Simulation summary

1. reactant complex of the gas-phase ligand exchange Pt(MeCp)(CH3)3 + AlI3 → Pt(MeCp)(CH3)2I + Al(CH3)I2, multiplicity: singlet: ωB97X-D3(BJ) Pt–C separation for the bond that undergoes scission in the reaction 2.04 angstrom, MBO of the Pt–C bond that breaks in the reaction 1.01, Al–I separation for the bond that undergoes scission in the reaction 2.53 angstrom, MBO of the Al–I bond that breaks in the reaction 0.93, r_Pt–I (bond formed during the reaction) 2.77 angstrom, MBO(Pt–I) for the bond formed during the reaction 0.38
2. gas-phase silylation Pt(MeCp)(CH3)3 + Si2H6 → Pt(MeCp)(SiH3)(CH3)2 + SiH3CH3: ωB97X-D3(BJ) bond length r(Pt–C) (reactant 1, reacting bond) 2.05 angstrom, MBO(Pt–C) for the reacting bond in the first reactant 0.95, Hirshfeld stockholder charge of the first reactant's platinum atom 0.49 e, length of the reacting Si–Si bond in the second reactant 2.33 angstrom, bond order (Mayer) of the second reactant's Si-Si bond involved in the reaction 0.95, second reactant's Hirshfeld charge on the reaction-site silicon atom 0.2 e
3. gaseous Pt(CO)2, name: dicarbonylplatinum: ωB97X-D3(BJ) r(Pt-C) (center to ligand) 1.916 angstrom, bond angle ∠(C–Pt–C) 174 degrees
4. gaseous Pt(CO)3(PEt3): PBE0-D3(BJ) Pt-C bond length (central atom to ligand) 1.924 angstrom, Pt-P bond length (central atom to ligand) 2.351 angstrom, IAO partial charge of the central Pt atom 0.72 e, q_Bader(Pt), central atom 0.13 e
5. gas-phase insertion Pt(CH3)3Cp + SiH2 → Pt(SiH2CH3)(CH3)2Cp: ωB97X-D3(BJ) bond length r(Pt–C) (reactant 1, reacting bond) 2.05 angstrom, MBO(Pt–C) for the reacting bond in the first reactant 0.94, Hirshfeld stockholder charge of the first reactant's platinum atom 0.49 e
6. the gas-phase silylation Pt(CH3)3Cp + Si2H6 → Pt(SiH3)(CH3)2Cp + SiH3CH3: ωB97X-D3(BJ) bond length r(Pt–C) (reactant 1, reacting bond) 2.05 angstrom, MBO(Pt–C) for the reacting bond in the first reactant 0.94, Hirshfeld stockholder charge of the first reactant's platinum atom 0.49 e, length of the reacting Si–Si bond in the second reactant 2.33 angstrom, bond order (Mayer) of the second reactant's Si-Si bond involved in the reaction 0.95, second reactant's Hirshfeld charge on the reaction-site silicon atom 0.2 e